Q: What does r2SCAN meta-GGA give for Hf3In2Al (P4/mmm)?
A: The phonon contribution to the basal-plane electrical resistivity at room temperature is 12.48 μΩ·cm, the phonon-limited resistivity along the c axis at room temperature is 46.63 μΩ·cm, the total EPC strength λ is 0.329 and the electron mean free path at room temperature is 8.018 nm.

Q: What does DFT (PBEsol) give for MgHg6Se6Te (R3m)?
A: The isotropic shear modulus μ (Hill approximation) is 13.82 GPa, the Hill Young's modulus E<sub>H</sub> is 37.88 GPa, the single-crystal elastic constant C11 is 72.67 GPa, the single-crystal elastic constant C12 is 39.49 GPa, the single-crystal elastic constant C13 is 34.54 GPa and the single-crystal elastic constant C33 is 76.96 GPa.